Simulation summary

Crystal & Case & Method & Remark & Result \\
\hline
Zr-substituted beta-Ga$_2$O$_3$ (C2/m, Ga-site fraction 1.67%, dopant concentration 6.3×10²⁰ cm⁻³) & neutral dopant in a periodic supercell, site coordinated by 6 O, undoped r2SCAN lattice parameters, without SOC & TASK on r²SCAN geometries & the same calculation in HSE06 missed its lab check & rise of the absorption edge (undoped host with as many electrons in rigid bands) 0.781 eV; optical effective mass (undoped host with as many electrons in rigid bands) 0.406 m_e; unscreened plasma energy (undoped host with as many electrons in rigid bands) 1.47 eV \\
InP:Be (F-43m, N_Be = 3.1×10²⁰ cm⁻³, 1.56% of In sites) & without spin-orbit coupling, r2SCAN+rVV10 cell size and shape kept as before doping, periodically spaced neutral dopants & LAK on r²SCAN geometries & the same calculation in HSE06 missed its lab check & rise of the absorption edge (undoped host with as many holes in rigid bands) 0.209 eV; optical effective mass (undoped host with as many holes in rigid bands) 0.537 m_e; unscreened plasma energy (undoped host with as many holes in rigid bands) 0.887 eV \\
Ge (Fd-3m) with Al on 0.781% of the Ge sites (3.4×10²⁰ cm⁻³) & periodic array of neutral dopants, at the undoped r2SCAN lattice, no spin-orbit coupling, conduction band edge taken at L & LAK on r²SCAN geometries & the same calculation in HSE06 missed its lab check & rise of the absorption edge (undoped host with as many holes in rigid bands) 0.406 eV; optical effective mass (undoped host with as many holes in rigid bands) 0.279 m_e; unscreened plasma energy (undoped host with as many holes in rigid bands) 1.30 eV \\
InAs:Si (F-43m, N_Si = 2.8×10²⁰ cm⁻³, 1.56% of In sites) & without spin-orbit coupling, r2SCAN+rVV10 cell size and shape kept as before doping, periodically spaced neutral dopants & LAK on r²SCAN geometries & the same calculation in HSE06 missed its lab check & rise of the absorption edge (undoped host with as many electrons in rigid bands) 1.153 eV; optical effective mass (undoped host with as many electrons in rigid bands) 0.242 m_e; unscreened plasma energy (undoped host with as many electrons in rigid bands) 1.26 eV \\
GaAs:C (F-43m, N_C = 6.9×10²⁰ cm⁻³, 3.12% of As sites) & neutral dopants in a periodic supercell, undoped r2SCAN lattice parameters, without SOC & TASK on r²SCAN geometries & the same calculation in HSE06 missed its lab check & rise of the absorption edge (undoped host with as many holes in rigid bands) 0.421 eV; optical effective mass (undoped host with as many holes in rigid bands) 0.400 m_e; unscreened plasma energy (undoped host with as many holes in rigid bands) 1.54 eV \\
ZnO (P63mc) at a doping level of 1.2×10²¹ cm⁻³ (2.78% substitution of Zn by Al) & neutral dopants in a periodic supercell, undoped r2SCAN lattice parameters, without SOC & TASK on r²SCAN geometries & the same calculation in HSE06 missed its lab check & rise of the absorption edge (undoped host with as many electrons in rigid bands) 1.281 eV; optical effective mass (undoped host with as many electrons in rigid bands) 0.460 m_e; unscreened plasma energy (undoped host with as many electrons in rigid bands) 1.88 eV \\
GaAs (F-43m) with Ge on 6.25% of the As sites (1.4×10²¹ cm⁻³) & periodic array of neutral dopants, at the undoped r2SCAN lattice, no spin-orbit coupling & TASK on r²SCAN geometries & the same calculation in HSE06 missed its lab check & rise of the absorption edge (undoped host with as many holes in rigid bands) 0.637 eV; optical effective mass (undoped host with as many holes in rigid bands) 0.425 m_e; unscreened plasma energy (undoped host with as many holes in rigid bands) 2.11 eV \\
heavily Zr-doped ZnO (P6₃mc) at a doping level of 5.9×10²⁰ cm⁻³ (1.39% of Zn replaced) & neutral dopants in a periodic supercell, undoped r2SCAN lattice parameters, without SOC & TASK on r²SCAN geometries & the same calculation in HSE06 missed its lab check & rise of the absorption edge (undoped host with as many electrons in rigid bands) 1.281 eV; optical effective mass (undoped host with as many electrons in rigid bands) 0.460 m_e; unscreened plasma energy (undoped host with as many electrons in rigid bands) 1.88 eV \\
GaN (P63mc) with Ge on 2.08% of the Ga sites (9.2×10²⁰ cm⁻³) & periodic array of neutral dopants, at the undoped r2SCAN lattice, no spin-orbit coupling & HSE06 on r²SCAN geometries & this method missed its lab check & rise of the absorption edge (undoped host with as many electrons in rigid bands) 1.324 eV; optical effective mass (undoped host with as many electrons in rigid bands) 0.406 m_e; unscreened plasma energy (undoped host with as many electrons in rigid bands) 1.76 eV \\
InAs:C (F-43m, N_C = 5.6×10²⁰ cm⁻³, 3.12% of As sites) & without spin-orbit coupling, r2SCAN+rVV10 cell size and shape kept as before doping, periodically spaced neutral dopants & HSE06 on r²SCAN geometries & this method missed its lab check & rise of the absorption edge (undoped host with as many holes in rigid bands) 0.387 eV; optical effective mass (undoped host with as many holes in rigid bands) 0.450 m_e; unscreened plasma energy (undoped host with as many holes in rigid bands) 1.30 eV \\
Ge (Fd-3m) with Al on 3.12% of the Ge sites (1.4×10²¹ cm⁻³) & periodic array of neutral dopants, at the undoped r2SCAN lattice, no spin-orbit coupling, conduction band edge taken at L & DFT (r2SCAN) & the same calculation in HSE06 missed its lab check & rise of the absorption edge 0.905 eV; optical effective mass of the holes 0.321 m_e; unscreened plasma energy 2.42 eV \\
Ga-site-doped InGaZnO$_4$ (R3m, Hf/(Hf + Ga) = 4 at.%, N_Hf = 4.9×10²⁰ cm⁻³) & crystal with separate Ga and Zn layers, neutral dopants in a periodic supercell, undoped r2SCAN lattice parameters, without SOC & LAK on r²SCAN geometries & the same calculation in HSE06 missed its lab check & rise of the absorption edge (undoped host with as many electrons in rigid bands) 0.766 eV; optical effective mass (undoped host with as many electrons in rigid bands) 0.359 m_e; unscreened plasma energy (undoped host with as many electrons in rigid bands) 1.37 eV \\
Si-substituted beta-Ga$_2$O$_3$ (C2/m, Ga-site fraction 2.5%, dopant concentration 9.5×10²⁰ cm⁻³) & neutral dopant in a periodic supercell, site coordinated by 4 O, undoped r2SCAN lattice parameters, without SOC & TASK on r²SCAN geometries & the same calculation in HSE06 missed its lab check & rise of the absorption edge (undoped host with as many electrons in rigid bands) 0.982 eV; optical effective mass (undoped host with as many electrons in rigid bands) 0.438 m_e; unscreened plasma energy (undoped host with as many electrons in rigid bands) 1.73 eV \\
GaN (P63mc) with Zn on 1.39% of the Ga sites (6.1×10²⁰ cm⁻³) & periodic array of neutral dopants, at the undoped r2SCAN lattice, no spin-orbit coupling & TASK on r²SCAN geometries & the same calculation in HSE06 missed its lab check & rise of the absorption edge (undoped host with as many holes in rigid bands) 0.176 eV; optical effective mass (undoped host with as many holes in rigid bands) 1.43 m_e; unscreened plasma energy (undoped host with as many holes in rigid bands) 0.767 eV \\
heavily Be-doped GaN (P6₃mc) at a doping level of 9.2×10²⁰ cm⁻³ (2.08% of Ga replaced) & neutral dopants in a periodic supercell, undoped r2SCAN lattice parameters, without SOC & HSE06 on r²SCAN geometries & this method missed its lab check & rise of the absorption edge (undoped host with as many holes in rigid bands) 0.245 eV; optical effective mass (undoped host with as many holes in rigid bands) 1.38 m_e; unscreened plasma energy (undoped host with as many holes in rigid bands) 0.957 eV \\
InAs:S (F-43m, N_S = 2.8×10²⁰ cm⁻³, 1.56% of As sites) & without spin-orbit coupling, r2SCAN+rVV10 cell size and shape kept as before doping, periodically spaced neutral dopants & DFT (r2SCAN) & the same calculation in HSE06 missed its lab check; the sampled k-points may miss some valleys & rise of the absorption edge (undoped host with as many electrons in jellium) 1.287 eV; optical effective mass (undoped host with as many electrons in jellium) 0.233 m_e; unscreened plasma energy (undoped host with as many electrons in jellium) 1.28 eV \\
InGaZnO$_4$ (space group R3m) doped with 3.1×10²¹ cm⁻³ Al on 25% of the Zn sites & crystal with separate Ga and Zn layers, neutral dopants in a periodic supercell, undoped r2SCAN lattice parameters, without SOC & TASK on r²SCAN geometries & the same calculation in HSE06 missed its lab check & rise of the absorption edge (undoped host with as many electrons in rigid bands) 1.906 eV; optical effective mass (undoped host with as many electrons in rigid bands) 0.655 m_e; unscreened plasma energy (undoped host with as many electrons in rigid bands) 2.54 eV \\
GaAs:Cd (F-43m, N_Cd = 8.1×10²⁰ cm⁻³, 3.7% of Ga sites) & neutral dopants in a periodic supercell, undoped r2SCAN lattice parameters, without SOC & DFT (r2SCAN) & the same calculation in HSE06 missed its lab check & rise of the absorption edge (undoped host with as many holes in rigid bands) 0.471 eV; optical effective mass (undoped host with as many holes in rigid bands) 0.413 m_e; unscreened plasma energy (undoped host with as many holes in rigid bands) 1.65 eV \\
Ge:Ga (Fd-3m, [Ga] = 2.0×10²⁰ cm⁻³, 0.463% of Ge sites) & neutral dopants arranged periodically, fixed undoped r2SCAN cell, without spin-orbit interaction, E$_c$ evaluated at L & TASK on r²SCAN geometries & the same calculation in HSE06 missed its lab check & rise of the absorption edge (undoped host with as many holes in jellium) 0.334 eV; optical effective mass (undoped host with as many holes in jellium) 0.239 m_e; unscreened plasma energy (undoped host with as many holes in jellium) 1.08 eV \\
GaAs:Be (F-43m, N_Be = 6.9×10²⁰ cm⁻³, 3.12% of Ga sites) & neutral dopants in a periodic supercell, undoped r2SCAN lattice parameters, without SOC & HSE06 on r²SCAN geometries & this method missed its lab check & rise of the absorption edge (undoped host with as many holes in rigid bands) 0.437 eV; optical effective mass (undoped host with as many holes in rigid bands) 0.403 m_e; unscreened plasma energy (undoped host with as many holes in rigid bands) 1.53 eV \\
InAs (F-43m) at 6.25% C occupancy of the As site (1.1×10²¹ C atoms per cm³) & without spin-orbit coupling, r2SCAN+rVV10 cell size and shape kept as before doping, periodically spaced neutral dopants & DFT (r2SCAN) & the same calculation in HSE06 missed its lab check & rise of the absorption edge (undoped host with as many holes in rigid bands) 0.555 eV; optical effective mass (undoped host with as many holes in rigid bands) 0.499 m_e; unscreened plasma energy (undoped host with as many holes in rigid bands) 1.75 eV \\
InGaZnO4 (R3m) with Si on 6.25% of the Zn sites (7.7×10²⁰ cm⁻³) & crystal with Ga and Zn in separate layers, periodic array of neutral dopants, at the undoped r2SCAN lattice, site symmetry m, no spin-orbit coupling & LAK on r²SCAN geometries & the same calculation in HSE06 missed its lab check & rise of the absorption edge (undoped host with as many electrons in rigid bands) 1.409 eV; optical effective mass (undoped host with as many electrons in rigid bands) 0.497 m_e; unscreened plasma energy (undoped host with as many electrons in rigid bands) 2.06 eV \\
GaAs (F-43m) with Ge on 6.25% of the Ga sites (1.4×10²¹ cm⁻³) & periodic array of neutral dopants, at the undoped r2SCAN lattice, no spin-orbit coupling & HSE06 on r²SCAN geometries & this method missed its lab check; the sampled k-points may miss some valleys & rise of the absorption edge (undoped host with as many electrons in jellium) 0.875 eV; optical effective mass (undoped host with as many electrons in jellium) 0.233 m_e; unscreened plasma energy (undoped host with as many electrons in jellium) 2.85 eV \\
InAs:Te (F-43m, N_Te = 2.8×10²⁰ cm⁻³, 1.56% of As sites) & without spin-orbit coupling, r2SCAN+rVV10 cell size and shape kept as before doping, periodically spaced neutral dopants & DFT (r2SCAN) & the same calculation in HSE06 missed its lab check & rise of the absorption edge (undoped host with as many electrons in rigid bands) 1.291 eV; optical effective mass (undoped host with as many electrons in rigid bands) 0.233 m_e; unscreened plasma energy (undoped host with as many electrons in rigid bands) 1.28 eV \\